In<sub>2</sub>CN [R-3m] by DFT-LDA => ΔE<sub>f</sub> 0.67 eV atom⁻¹
VC [Fm-3m], constrained to the NbC lattice by optB86b-vdW (remark: without LO-TO splitting) => highest optical phonon frequency at Γ 294 cm^-1